Simulation summary

SrSiF6 (R-3m) by DFT-r2SCAN → enthalpy of formation -3.8 eV/atom
KBiTe2 (R-3m) by DFT-HSE06 → enthalpy of formation -0.7 eV/atom
NbMoO5(OH) (P1) by r2SCANh → enthalpy of formation -2.2 eV/atom
Zr2BC2 (I4/mmm) by DFT-r2SCAN → enthalpy of formation -0.7 eV/atom
Mg2Cd (I4/mmm) by DFT-r2SCAN → enthalpy of formation -0.1 eV/atom
CdBF4 (C2/m) by DFT-r2SCAN → enthalpy of formation -2.7 eV/atom
Li2NiMnO4 (P2/m) by r2SCAN+U → enthalpy of formation -1.9 eV/atom
CuZnP (F-43m) by DFT-r2SCAN → enthalpy of formation -0.1 eV/atom